compound & space group & method & remark & energy relative to the composition-weighted average of Co₅Ga and Fe₅Ga in their C2/m forms [meV/atom] \\
\hline
intermetallic Fe₂Co₃Ga & C2/m, #12 & r²SCAN & doubtful: the cell and its end members may not have kept one structure & -92.46 \\